Computed values

HfNCl2 adsorbed on the Hf/N-terminated HfN(100) surface by rev-vdW-DF2 (remark: the program warned about an electronic state) => shortest adsorbate-to-substrate Hf–N bond distance 2.12 Å, d_min(Hf_ads-Hf_surf) 2.99 Å, shortest adsorbate-to-substrate Cl–Hf bond distance 2.68 Å, shortest adsorbate-to-substrate N–Hf bond distance 2.01 Å, Hf–Cl bond distance in the adsorbate 2.50 Å, Hf–N bond distance in the adsorbate 1.86 Å